First-principles data

We ran r2SCAN meta-GGA on orthorhombic GdRu2GeC (space group Cmcm, no. 63) and found that its net spin moment is 0.00 μ_B/atom.
When the (100) surface of ThP (space group Fm-3m) is calculated with PET-MAD, the MLIP transition-state energy for H2 dissociation on MLIP-relaxed structures is 1.01 eV and the co-adsorption energy of neighbouring H2 fragments from a machine-learning interatomic potential at its own optimised geometries is 0.71 eV.